DFT results

We ran DFT-r2SCAN on Cd substituting for Al (site 1 of 2) in AgCu15Al4 in P4/mmm (25% Cd) and found that its density of states within about 0.4 eV of the Fermi energy is 0.305 states/eV per atom.

When the (311) face of cubic Ni (nickel) in Fm-3m, no. 225 (11.5 Å film) is calculated with DFT-PBEsol, the net magnetic moment μ is 0.7 μB/atom.

We ran PET-OMAD-S (machine-learned potential) on hexagonal Sc2Cu3AgAl6 in P-6m2, no. 187 and found that its formation energy from the elements is -0.3 eV/atom.

We ran SCAN+rVV10 on monoclinic Cu2ZnSiS3Se in Cm, no. 8 and found that its directional harmonic mean hole mass ⟨1/mh*⟩⁻¹ is 0.589 m_0.

When Ir substituting for Ga in rock-salt GaN in Fm-3m (1 in 27) is calculated with DFT-HSE06, the computed widest DOS gap near the Fermi level EF is 1.591 eV and the computed HOMO-LUMO gap is 1.591 eV. Experimentally, undoped GaN (2H, P63mc) has a band gap of 3.39 eV (direct).

When rhombohedral Ba2Pd6BAs in R-3m, no. 166 is calculated with DFT-r2SCAN, the unit cell dimension a is 6.043 Å and the c-axis lattice parameter is 18.54 Å.

We ran DFT-PBEsol on orthorhombic V2ZrCrN4 in Pmmm, no. 47 (remark: doubtful) and found that its average volume per atom is 9 Å^3/atom.

We ran DFT-r2SCAN on a Pb substitutional on Ag (next to 3 Te) in hexagonal Rb2Ag2SeTe in P-6m2, no. 187 (1 in 8) and found that its energy of substitution is 1.3 eV.

When tetragonal K2RuCl4Br2 (100) in I4/mmm, no. 139 (10.4 Å film) is calculated with DFT-HSE06, the computed bandgap energy is 1.6 eV.

We ran DFT-r2SCAN on monoclinic MgCdHf2Ti2O10 in Cm, no. 8 and found that its computed bandgap energy is 3.5 eV.

We ran DFT-r2SCAN on tetragonal Li4IrO4 (101) in I4/m, no. 87 (9.8 Å film) (remark: not the ground state; doubtful: two programs disagree under PBEsol) and found that its net magnetic moment μ is 0.3 μB/atom.

We ran MS2 on rhombohedral Sc4Sb3AsO12 in R3m, no. 160 (remark: doubtful: it includes the strain energy of another functional's geometry) and found that its formation energy from the elements is -2.5 eV/atom.

When tetragonal Pt4AuCu (101) in P4/mmm, no. 123 (10.7 Å film) is calculated with DFT (LDA) (remark: doubtful: it includes the strain energy of another functional's geometry), the surface energy is 2.3 J m-2.

When an As substitutional on Ge in calcium metagermanate perovskite in Pnma, no. 62 (1 in 8) is calculated with DFT-PBEsol, the energy of substitution is 2.4 eV.

When cubic ScTiIrNi (110) in F-43m, no. 216 (6.6 Å film) is calculated with DFT-r2SCAN, the E_vac − EF is 4.0 eV.

When a (110) surface slab of NbPd2 (about 9 Å thick) is calculated with DFT-r2SCAN, the computed bandgap energy is 0.0 eV.